First-principles data

When Hf3Ni4Sb2As2 (I-42m) is calculated with r²SCAN, the VB1–VB2 splitting is 0.00 eV.

When monoclinic Cs₃KIn₂Cl₆ (C2/m) is calculated with r²SCAN+rVV10, the VB1–VB2 splitting is 0.14 eV.

We ran r²SCAN on delafossite silver aluminate (R3̄m) and found that its VB1–VB2 splitting is 1.35 eV.

When monoclinic CuAuCl₄ (C2/c) is calculated with r²SCAN+rVV10, the VB1–VB2 splitting is 0.00 eV.

When Cs2PoBr2Cl4 (I4/mmm) is calculated with r²SCAN+rVV10, the VB1–VB2 splitting is 0.60 eV.

We ran r²SCAN on rhombohedral NdBN₂ (R3̄c) and found that its VB1–VB2 splitting is 0.00 eV.

We ran r²SCAN on tetragonal LaAuO (P4/nmm) and found that its VB1–VB2 splitting is 2.10 eV.

When orthorhombic Cs₂Ce₂Se₅ (Cmce) is calculated with r²SCAN+rVV10, the VB1–VB2 splitting is 0.00 eV.